## melt-quenched amorphous InGaZnO4 (quench rate 270 K/ps), Zn atom (bonded to 4 O; 3.93 Å from the defect) at an O vacancy holding two H (charge +2; as one H on metal and a hydroxyl; the missing O was bonded to 2 In and 1 Ga; nearest metals Ga at 1.8 Å, In at 2.4 Å, Zn at 2.9 Å, In at 3.0 Å and In at 3.7 Å)
LAK on r2SCAN geometries results
remark: such values missed their lab check; a learned potential made the glass
quadrupole coupling C_Q of ⁶⁷Zn: 19.7 MHz